hybrid DFT (HSE06) predicts that interstitial O near the interface of Al2O3 on cation-terminated In0.5Ga0.5As(001) (0.7 Å into the In0.5Ga0.5As from interface 2, the lower cation-terminated (001) face of In0.5Ga0.5As against Al2O3, bonded to 1 Al + 1 Ga + 1 In at charge 0, bonded to 1 Al + 1 Ga at charge -2) (remark: one site in one model; one charge is only metastable; the defect moves or rebonds away from this site; this method missed its lab check) has a Fermi level position above the In0.5Ga0.5As VBM where the stable charge state changes between 0 and -1 of 1.26 eV, a trap depth below the In0.5Ga0.5As conduction band edge, 0/-1 transition of -0.74 eV, an ε(0/-1) − E_VBM, a-Al2O3 of 3.22 eV and a separation between the amorphous Al2O3 conduction-band edge and the 0/-1 trap level, E_C − E_t of 2.21 eV.